DFT results

r2SCAN gives In18WN20(110) surface [P2_1/m, monoclinic] a surface energy per unit area of 1.4 J m-2.
r²SCAN+rVV10 predicts that the (101) surface of AgCdBeAlS4 [I-4] has a surface energy per unit area of 0.7 J m-2.
r2SCAN gives Li2Fe3Ir8Al3(100) surface [Pm-3m, cubic] a surface energy per unit area of 2.7 J m-2.
r2SCAN predicts that Ni8PdPt3Ir4O32(001) surface [P2, monoclinic] has a surface energy per unit area of 1.5 J m-2.
r2SCAN predicts that the (10-1) surface of SnSi9 [Cc] (remark: may be polar) has a surface energy per unit area of 1.4 J m-2.
r²SCAN+rVV10 gives the (10-12) surface of KXe34Cl [P-6m2] a surface energy per unit area of 0.1 J m-2.
r2SCAN gives RbAgMgSnO4(101) surface [P2_1/c, monoclinic] a surface energy per unit area of 0.6 J m-2.
r²SCAN+rVV10 predicts that BaHgTe2(100) surface [P2_1/c, monoclinic] has a surface energy per unit area of 0.4 J m-2.
r2SCAN gives the (100) surface of ZrPdAgAu [Pmn21] a surface energy per unit area of 1.4 J m-2.
r2SCAN gives the (211) surface of K2TaWO6 [Fm-3m] a surface energy per unit area of 1.2 J m-2.
r²SCAN+rVV10 gives CsZn4Ga5Se12(31-4) surface [P1, triclinic] a surface energy per unit area of 0.6 J m-2.
r2SCAN predicts that the (10-10) surface of TbY3Au2As4 [P63/mmc] has a surface energy per unit area of 1.1 J m-2.